{"formula": "PdTe", "sg": "No. 44", "xc": "r²SCAN", "states at the Fermi level per eV per atom of its element (Pd 4d)": 0.39, "states at the Fermi level per eV per atom of its element (Te 5s)": 0.032, "states at the Fermi level per eV per atom of its element (Te 5p)": 0.61}
{"formula": "Pd4AuTe8", "sg": "No. 166", "xc": "r2SCAN+rVV10", "states at the Fermi level per eV per atom of its element (Pd 4d)": 0.27, "states at the Fermi level per eV per atom of its element (Au 5d)": 0.15, "states at the Fermi level per eV per atom of its element (Te 5s)": 0.019, "states at the Fermi level per eV per atom of its element (Te 5p)": 0.56}